{"formula": "orthorhombic NiGe", "sg": "Pnma", "case": "biaxially strained by -0.8% in the (010) plane", "xc": "DFT-PBE", "DOS within ~0.2 eV of E_F [states/eV per atom]": 0.299, "⟨σ_∥⟩ (tension positive) [GPa]": -1.341}
{"formula": "MgCu4S4Se", "sg": "R3m", "xc": "DFT-PBEsol", "DOS within ~0.2 eV of E_F [states/eV per atom]": 0.727}
{"formula": "Co1 Hf1 Si1", "sg": "F-43m", "case": "(110) in-plane biaxial strain of -2.25%, no out-of-plane cell relaxation", "xc": "DFT (LDA)", "DOS within ~0.2 eV of E_F [states/eV per atom]": 1.692, "average v_F [10⁵ m/s]": 1.624, "spin polarization near E_F [%]": -8.98, "largest local magnetic moment (spin contribution) [Bohr magnetons]": 0.238}
{"formula": "Mo2 Nb2 S5 Se3", "case": "two-dimensional (2D) nanosheet, both in-plane lattice constants changed by +2%", "xc": "r2SCAN+rVV10", "DOS within ~0.2 eV of E_F [states/eV per atom]": 0.468}
{"formula": "Ag1 Zn3", "sg": "P-6m2", "xc": "optB88-vdW", "remark": "doubtful", "DOS within ~0.2 eV of E_F [states/eV per atom]": 0.219, "average v_F [10⁵ m/s]": 12.12}
{"formula": "Co4 Sc1 Si1", "sg": "P-6m2", "case": "with the lattice vectors of YCo₄Si", "xc": "DFT-PBE", "DOS within ~0.2 eV of E_F [states/eV per atom]": 1.160, "spin polarization near E_F [%]": -63.18, "largest local magnetic moment (spin contribution) [Bohr magnetons]": 1.576}
{"formula": "Cr3 Si1", "sg": "Fm-3m", "xc": "DFT-r2SCAN", "remark": "doubtful", "DOS within ~0.2 eV of E_F [states/eV per atom]": 0.680, "average v_F [10⁵ m/s]": 2.399, "spin polarization near E_F [%]": -99.98, "largest local magnetic moment (spin contribution) [Bohr magnetons]": 2.315}
{"formula": "Li2 Ni1 S4 Ti1", "sg": "P2/m", "case": "-2% uniaxial deformation along [001]", "xc": "DFT-PBEsol", "DOS within ~0.2 eV of E_F [states/eV per atom]": 0.590, "spin polarization near E_F [%]": 2.01, "largest local magnetic moment (spin contribution) [Bohr magnetons]": 0.466, "E_strain [meV atom⁻¹]": 1.313, "stress along the uniaxial loading direction (positive for tension) [GPa]": -0.483}
{"formula": "Al1 Ga3 N2 P2", "sg": "Cm", "case": "-1.6% uniaxial deformation along [010]", "xc": "DFT-PBEsol", "DOS within ~0.2 eV of E_F [states/eV per atom]": 0.049, "E_strain [meV atom⁻¹]": 2.335, "stress along the uniaxial loading direction (positive for tension) [GPa]": -2.921}
{"formula": "Si2 Ti1 Zr1", "sg": "Pmmm", "case": "at p = 8 GPa", "xc": "DFT (LDA)", "remark": "doubtful: the k-mesh, or the interpolation on it, may be too coarse", "DOS within ~0.2 eV of E_F [states/eV per atom]": 0.484, "average v_F [10⁵ m/s]": 5.135}
{"formula": "Ag1 Co1 Mn2 Sb2", "sg": "R3m", "case": "-2% uniaxial deformation along [11-20]", "xc": "vdW-DF-C09", "DOS within ~0.2 eV of E_F [states/eV per atom]": 0.340, "spin polarization near E_F [%]": 74.10, "largest local magnetic moment (spin contribution) [Bohr magnetons]": 4.048}
{"formula": "Ag1 Al1 Cu1", "sg": "R3m", "xc": "DFT-r2SCAN", "DOS within ~0.2 eV of E_F [states/eV per atom]": 0.293, "average v_F [10⁵ m/s]": 9.390}
{"formula": "LuGaSn", "sg": "Imma", "xc": "DFT-PBE", "DOS within ~0.2 eV of E_F [states/eV per atom]": 0.516}
{"formula": "Mn1 Nb1 Zr1", "sg": "Imma", "case": "-1.6% uniaxial deformation along [001]", "xc": "DFT-PBE", "DOS within ~0.2 eV of E_F [states/eV per atom]": 0.893, "spin polarization near E_F [%]": 8.28, "largest local magnetic moment (spin contribution) [Bohr magnetons]": 0.467, "E_strain [meV atom⁻¹]": 1.558, "stress along the uniaxial loading direction (positive for tension) [GPa]": -1.673}
{"formula": "CsNdTe2", "sg": "R-3m", "xc": "DFT-PBE", "DOS within ~0.2 eV of E_F [states/eV per atom]": 3.961, "average v_F [10⁵ m/s]": 0.266, "spin polarization near E_F [%]": 100, "largest local magnetic moment (spin contribution) [Bohr magnetons]": 3.220}
{"formula": "Pb1 Sr1", "sg": "Cmcm", "xc": "LAK", "DOS within ~0.2 eV of E_F [states/eV per atom]": 0.401, "average v_F [10⁵ m/s]": 4.625}